DFT results

We ran hybrid DFT (HSE06) on PdSO₄ (C2/c, monoclinic) and found that its enthalpy of formation is -1.07 eV/atom. When Ca₃Fe₂O₅I₂ (I4/mmm, tetragonal) is calculated with DFT (r2SCAN), the calculated energy band gap is 1.79 eV. We ran r²SCAN+rVV10 on K2HgIBr3 (P21) and found that its incompressibility is 12 GPa. When Ir₅Se₆Br₃ (P1, triclinic) is calculated with r²SCAN+rVV10, the mass density is 9.21 g/cc, the energy relative to competing phases is 148 meV atom⁻¹ and the cohesive energy per atom is 4.42 eV/atom. We ran hybrid DFT (HSE06) on YAl₃C₃ (P6₃/mmc, hexagonal) and found that its calculated energy band gap is 0.60 eV. When LiBeH3 (P-1) is calculated with DFT (r2SCAN), the mass density is 0.63 g/cc and the cohesive energy per atom is 2.73 eV/atom. We ran r²SCAN+rVV10 on CoICl (Cc) and found that its average volume per atom is 29.9 Å³ per atom. When 3R-AgCoO₂ is calculated with r²SCAN+rVV10, the shear modulus μ is 57 GPa and the modulus of elasticity is 156 GPa. We ran DFT (r2SCAN) on Mn₂Th₄Sb₃N₄ (I4/mmm, tetragonal) and found that its enthalpy of formation is -1.44 eV/atom. We ran DFT (r2SCAN) on NaCdTl (Cmcm) and found that its mass density is 6.99 g/cc, its energy relative to competing phases is 32 meV atom⁻¹, its cohesive energy per atom is 1.51 eV/atom and its electronic density of states at the Fermi level N(EF) is 0.37 per eV per atom. We ran DFT (r2SCAN) on Mg₄Ni₃Zn₃ (P6₃/mmc, hexagonal) and found that its enthalpy of formation is -0.23 eV/atom. When Na₂AgHgF₇ (Imma, orthorhombic) is calculated with hybrid DFT (HSE06), the calculated energy band gap is 2.28 eV. We ran DFT (r2SCAN) on RuB₂ (Pmmn, orthorhombic) and found that its net magnetic moment μ is 0.00 μB per atom. When PdCl₃ (C2/c, monoclinic) (gap: HSE06, wavelength: 589, thickness: 500) is calculated with r²SCAN+rVV10 with independent particles and HSE06's gap, at long wavelengths, the independent-particle refractive index in the long-wavelength limit is 3.54 and the static birefringence Δn (IPA) is 1.280. When Cs2SnBr6 (Fm-3m) is calculated with DFT (PBE), the average volume per atom is 39.6 Å³ per atom. When Cu₃FeS₄ (I-42m, tetragonal) is calculated with DFT (r2SCAN), the average volume per atom is 17.6 Å³ per atom. When SrCa₄O₅ (R-3m, rhombohedral) is calculated with hybrid DFT (HSE06), the calculated Eg^dir is 5.41 eV, the mass density is 3.77 g/cc and the energy relative to competing phases is 17 meV atom⁻¹. We ran DFT (r2SCAN) on Li₅Ni₂N₃ (C2/m, monoclinic) and found that its largest local moment is 0.94 μ_B, its spontaneous magnetization is 0.00 T and its energy advantage of parallel spin alignment over the best alternative arrangement is -341 meV per magnetic atom. We ran DFT (PBE) on TmFeNi3B4 (Pmn21) and found that its mass density is 8.37 g/cc, its energy relative to competing phases is 48 meV atom⁻¹ and its electronic density of states at the Fermi level N(EF) is 0.46 per eV per atom. We ran r²SCAN+U on Ga₂Cr₃O₈ (P-1, triclinic) and found that its average volume per atom is 9.7 Å³ per atom. When Cs4FeS2I2 (Immm) is calculated with DFT (r2SCAN), the enthalpy of formation is -1.38 eV/atom. We ran r²SCAN+U on Nd2CoMnO6 (P21/m) (remark: 4f moments left out) and found that its largest local moment is 2.92 μ_B, its spontaneous magnetization is 0.60 T, its magnitude of the spin polarisation of the Fermi-level density of states is 100 % and its energy advantage of parallel spin alignment over the best alternative arrangement is 8 meV per magnetic atom. We ran r²SCAN+rVV10 on HfAs₂O₆F₂ (P-3, trigonal) and found that its average volume per atom is 15.1 Å³ per atom. We ran hybrid DFT (HSE06) on As₂OS₂ (Cm, monoclinic) and found that its calculated Eg^dir is 2.67 eV.